Within r²SCAN+rVV10, stannite Cu<sub>2</sub>CdSnTe<sub>4</sub> (+0.75% uniaxial strain along [100]) is found to have a strain energy per atom of 0.185 meV per atom and a uniaxial stress (+ tensile, − compressive) of 0.267 GPa.

C4 Si2 V1 W1 [#156] was studied in HSE, where its D(E) averaged from about 0.2 eV below to about 0.2 eV above E<sub>F</sub> equals 0.264 states/eV per atom.

Al1 Cu1 Ir1 Nb1 [#216] was studied in DFT-LDA, where its incompressibility equals 226 GPa.

Within GGA-PBEsol, Ca1 Ge1 H1 In1 [#156] (remark: doubtful) is found to have a low-frequency dielectric constant of 31.1.

Au1 Ba1 Ga2 Zn1 [#44] was studied in PET-OMat-S (machine-learned potential), where its cell volume per atom equals 23.3 Å^3/atom.

Within BEEF-vdW, VSe [P-6m2] is found to have a frequency of the lowest Γ-point optical mode (negative values denote imaginary frequencies) of 284.0 cm^-1.

Co2 P2 Ta1 [#164] was studied in HSE (remark: without LO-TO splitting), where its highest-frequency Γ mode without LO–TO splitting equals 440 cm^-1.

Within PET-OMAD-S (machine-learned potential), Ba4Te3O [Pm-3m] is found to have a Debye temperature derived from elastic moduli of 190.9 K.

S1 Zr2 [#194] (+0.75% uniaxial strain along [0001]) was studied in r²SCAN+SOC, where its cell volume per atom equals 20.5 Å^3/atom.

Experimentally, Ge3N4 (amorphous) has a static permittivity of 8 (CVD film). Within GGA-PBEsol, γ-Ge3N4 [Fd-3m] (-1.5% uniaxial strain along [111]) is found to have a low-frequency dielectric constant of 15.4.

Within r²SCAN, Bi1 Na1 O6 Sc2 [#146] is found to have a cell volume per atom of 12.7 Å^3/atom.

Within GGA-PBEsol, Cd2 Mg2 Se1 Te3 [#42] is found to have a formation energy from the elements of -0.66 eV per atom.

NaGaSnO4 [I-4] was studied in GGA-PBEsol, where its single-crystal elastic constant C13 equals 31.62 GPa, its single-crystal elastic constant C33 equals 37.65 GPa, its single-crystal elastic constant C44 equals 22.82 GPa, its Hill-averaged Poisson ratio equals 0.302, its longitudinal acoustic velocity (polycrystalline average) equals 3.947 km s⁻¹ and its isotropic aggregate V<sub>S</sub> equals 2.100 km s⁻¹.

Within GGA-PBEsol, Ba4PbTe5 [I4/mmm] is found to have a cell volume per atom of 40.2 Å^3/atom.

Within r²SCAN, Ba2 Ca6 La1 Sr3 [#107] is found to have a density of 2.586 g/cm^3, a mean NN distance of 3.938 Å, a unit-cell parameter a of 6.363 Å, a lattice constant c of 29.08 Å, a mean Sr–neighbor distance (14 nearest neighbors) of 4.235 Å and a mean La–neighbor distance (14 nearest neighbors) of 4.140 Å.

Within CAM-B3LYP, Hg1 Mg3 Te4 [#38] (+2% uniaxial strain along [001], other dimensions held) is found to have a computed lowest direct band-gap energy E<sub>dir</sub> of 4.204 eV.

Within SCAN, Hf2 N4 Ti1 Zr1 [#156] is found to have a D(E) averaged from about 0.2 eV below to about 0.2 eV above E<sub>F</sub> of 0.281 states/eV per atom.

Within r²SCAN+D3(BJ)-ATM, Cs2MoF5 [P4/mmm] (-1.5% biaxial strain in the (001) plane) (remark: not the ground state) is found to have a net magnetization of 0.38 Bohr magnetons per atom.

Within GGA-PBEsol, Cs1 Ga1 H6 Li1 Rb1 [#156] (remark: without LO-TO splitting) is found to have a highest-frequency Γ mode without LO–TO splitting of 1403 cm^-1.

Cd2 Hg1 Mg3 S6 [#156] was studied in MVS, where its conduction-band effective mass equals 0.28 mₑ.

Within DFT-LDA, KSe8 [I4/mmm] (remark: without LO-TO splitting) is found to have a highest-frequency Γ mode without LO–TO splitting of 339 cm^-1.

Within HSE, SrScS2Cl [C2/m] is found to have a computed E<sub>gap</sub> of 2.97 eV.

Within DFT-LDA, S2 V3 [#139] is found to have a cell volume per atom of 13.5 Å^3/atom.

Au2 Ca1 Mg1 Sn1 [#119] was studied in optB86b-vdW, where its formation energy from the elements equals -0.59 eV per atom.